When Al4TeSeS2 [P3m1] (+1% biaxial strain parallel to (0001)) is calculated with hybrid DFT (HSE06) (remark: doubtful: it includes the strain energy of another functional's geometry), the energy relative to the unstrained cell is -3.710 meV/atom. We ran SevenNet-0 (machine-learned potential) on BaAg2Se2 [I4/mmm] (-2% biaxial strain parallel to (001)) and found that its energy relative to the unstrained cell is 4.558 meV/atom and its mean in-plane stress, positive in tension is -1.477 GPa.